First-principles data

crystal & space group & case & functional & remark & result \\
\hline
Y$_{8}$NSe$_{3}$S$_{3}$ & #166 & V$_{Se}^{0}$, pure-element reservoirs, 30-atom supercell & DFT-LDA & doubtful: it includes the strain energy of another functional's geometry & E$_{f}$ 4.46 eV \\
BiPdCa & #62 & (100) surface plane, thickness t = 7.4 Å & PBEsol+DMFT & - & largest persistent d-electron local moment in the paramagnet 0.019 μB; highest instantaneous on-site magnetic moment of the d electrons 0.572 μB; quasiparticle mass enhancement 1.003 \\